Within r2SCAN, a (0001) slab of 2H-LiTaS2 (P63/mmc, no. 194) is found to have an E_surf of 0.67 J/m².

Within r2SCAN, a (100) slab of MgHf3N4 (Pm-3m, no. 221) is found to have an E_surf of 1.61 J/m².

Within r2SCAN+rVV10, a (100) slab of Sr7W4O19 (C2/m, no. 12) is found to have an E_surf of 0.89 J/m².

The (10-10) surface of Zr5RuSb3 (P63/mcm) was studied in r2SCAN, where its E_surf equals 0.95 J/m².

The (10-10) surface of BaAl(BO3)F2 (P-62c) was studied in r2SCAN+rVV10, where its E_surf equals 1.05 J/m².

Within r2SCAN, a (110) slab of PrCuGe2 (Cmcm, no. 63) is found to have an E_surf of 1.07 J/m².

Within r2SCAN, a (101) slab of ScRuB2 (Pnma, no. 62) is found to have an E_surf of 2.22 J/m².

Within r2SCAN, the (11-20) surface of MgZn7O8 (P3m1) is found to have an E_surf of 1.21 J/m².

Within r2SCAN, a (20-3) slab of NbSi15B8P8 (C2, no. 5) (remark: may be polar) is found to have an E_surf of 1.70 J/m².

A (11-20) slab of Ba6PtTi5O18 (P3m1, no. 156) was studied in r2SCAN, where its E_surf equals 1.11 J/m².

A (10-12) slab of BaSnTeO6 (P312, no. 149) was studied in r2SCAN (remark: may be polar), where its E_surf equals 0.93 J/m².

Within r2SCAN+rVV10, a (011) slab of C6Te2F12 (P21/c, no. 14) is found to have an E_surf of 0.10 J/m².